Simulation summary

PbZr₂O₂ in #139 by r2SCAN → ΔHf -2.29 eV atom⁻¹
Li₂GdScNb₂₀O₃₂ in #1 by r2SCAN → ΔHf -2.56 eV atom⁻¹
SrMg2AlN3 in Pbca by r2SCAN → ΔHf -1.08 eV atom⁻¹
NbNi5Zn2Sb2 in I4/mmm by r2SCAN → ΔHf -0.17 eV atom⁻¹